Calculated properties

Q: What does r2SCAN+rVV10 give for Sb2Se2S (space group R-3m, No. 166)?
A: The exfoliation energy is 19.5 meV/Å², the depth of a free layer's highest filled level below the vacuum's is 5.58 eV, the net moment of a free layer is 0 μB per nm², the calculated excess of a free layer's least direct gap over its band gap is 0.20 eV and the calculated excess of a free layer's band gap over the crystal's is 0.67 eV.